Calculated properties

DFT (PBE) run on orthorhombic HfSn₂GeO₈ in Cmm2, orthorhombic, neutral Hᵢ, 24-atom cell, from the pure elements finished: E_form = 0.96 eV
PET-OMat-S+D3(BJ) (machine-learned potential) run on moissanite-6H (silicon carbide), neutral V_C (site 2 of 3), 48-atom cell, Si-rich finished: E_form = 3.03 eV
DFT (LDA) run on SnSi2Ge3 in P3m1, neutral H interstitial, 48-atom cell, from the pure elements finished: E_form = 0.92 eV
WC run on trigonal ordered Ga₀.₅Al₀.₅P in P3m1, trigonal, neutral P_Ga, 36-atom cell, from the pure elements (remark: doubtful: it includes the strain energy of another functional's geometry) finished: E_form = 2.41 eV
SevenNet-0 (machine-learned potential) run on Y2PCl3 in P4/mmm, neutral Y vacancy, 24-atom cell, from the pure elements finished: E_form = 5.49 eV
DFT (PBEsol) run on orthorhombic Co₃NiSi₈ (cobalt nickel silicide) in Cmmm, orthorhombic, neutral Ni_Si (next to 2 Co and 2 Ni), 24-atom cell, from the pure elements finished: E_form = 1.26 eV
rev-vdW-DF2 run on monoclinic WSSe in Pm, monoclinic, neutral V_S (site 2 of 4), 24-atom cell, from the pure elements finished: E_form = 3.47 eV
DFT (PBE) run on trigonal ZrWC (zirconium tungsten carbide) in P3m1, trigonal, neutral Hᵢ, 27-atom cell, from the pure elements (remark: doubtful: it includes the strain energy of another functional's geometry) finished: E_form = -0.62 eV